{"compound": "LuYPd4Al2", "space_group": "P-6m2", "method": "r²SCAN", "calculated band gap [eV]": 0.00}
{"compound": "Sc2LiGa", "space_group": "I4/mmm", "method": "vdW-DF2", "calculated band gap [eV]": 0.00}
{"compound": "rhombohedral BaSrS2O6", "space_group": "#148", "system": "on the lattice of BaSrSe2O6", "method": "HSE", "calculated band gap [eV]": 5.70}
{"compound": "SnZrS2Te2", "space_group": "Cm", "method": "r²SCAN", "calculated band gap [eV]": 0.00}
{"compound": "tetragonal NaLiAg2HfS4", "space_group": "#111", "system": "+2% biaxial strain in the (001) plane", "method": "SCAN", "calculated band gap [eV]": 2.12}
{"compound": "tetragonal AgCuBi", "space_group": "#107", "system": "on the lattice of AgCuIn", "method": "HSEsol", "calculated band gap [eV]": 0.00}
{"compound": "cubic Ag3AsSe4", "space_group": "#215", "method": "AM05", "calculated band gap [eV]": 0.00}
{"compound": "monoclinic CdHgSTe", "space_group": "#8", "method": "HSE12", "calculated band gap [eV]": 0.91}